Simulation summary

When the (100) face of IrSbS (No. 31) (3.8 Å thick film) is calculated with LAK, the EA is 4.45 eV. When a neutral W vacancy (next to 6 S) in a sheet of W3S5Te (27-atom cell) is calculated with PBE (remark: doubtful), the E_vac − EF is 4.64 eV. We ran r2SCAN on silver copper sulfide (No. 62) and found that its lattice parameter a is 8.147 Å, its b lattice parameter is 3.985 Å and its cell parameter along the c axis is 6.565 Å. We ran LDA on Cr2SbTe (No. 187) and found that its computed band gap is 0.00 eV. When Cl substituting for S (site 2 of 4) in Cs6ZnSnS6 (Cm) (1 in 12) is calculated with PBE, the total spin moment per cell is 1 μ_B and the largest local magnetic moment (spin contribution) is 0.447 μ_B. We ran LDA on a neutral silicon vacancy (site 2 of 5) in Ti8Si7Ge (No. 10) (32-site supercell) and found that its density of states within about 0.4 eV of the Fermi energy is 0.682 states/eV per atom. When a freestanding sheet of Cd2In2O5 (No. 164) (1-layer slab) is calculated with PBE+D3(BJ), the VBM depth below vacuum is 7.70 eV. We ran WC on substitutional selenium on the bromine site in CsK3Br4 (No. 229) (25% Se-doped) and found that its total spin moment per cell is 1 μ_B and its largest local magnetic moment (spin contribution) is 0.902 μ_B.